First-principles data

According to DFT (r2SCAN), the Σ33(441)[1-10] symmetric tilt GB in bcc Ta (remark: not checked against measurements) has a bulk W_sep on the GB planes of 5.55 J/m².